| formula | case | functional | remark | initial-state O 1s binding-energy shift (relative to its element's mean in the defect-free film) [eV] | initial-state O 1s binding-energy shift (relative to the same atom without the defect) [eV] |
|---|---|---|---|---|---|
| underdense amorphous InGaZnO₄ of density 4.75 g/cm³ | O atom (bonded to 1 In, 1 Ga and 2 Zn; 2.98 Å from the defect) at an O vacancy holding one H (charge -1; as H on metal; the missing O was bonded to 2 In and 1 Zn; nearest metals In at 1.4 Å, In at 2.4 Å, Zn at 2.6 Å, Ga at 3.1 Å and In at 3.7 Å) | r²SCAN | not checked against measurements; a learned potential made the glass; metals trap two of the electrons, and in HSE06 such forms are almost never as stable as charge +1; without the cell's charged background, about 0.2 eV higher per unit of positive charge; with the core hole its sign may differ | 0.25 | -0.44 |